With PET-OMAD-S (machine-learned potential), we obtain for Mg2Zr4CN (P-3m1, trigonal) (remark: without LO-TO splitting) a highest zone-center phonon frequency of 586 cm-1.
Calculations on AlAsSiS (P3m1, trigonal) (-0.5% (0001) biaxial strain) with rev-vdW-DF2 yield a mean electron effective mass of 0.49 m_e.
With PBEsol, we obtain for HfCuF6 (hafnium copper fluoride) (R-3m, rhombohedral) (keeping the HfAgF6 lattice) a net magnetic moment of 0.1 μB/atom.
With GLLB-SC, we obtain for NaAg3HfTe4 (sodium silver hafnium telluride) (P-43m, cubic) (ε_[001] = +1.6%, uniaxial) a mean electron effective mass of 0.35 m_e.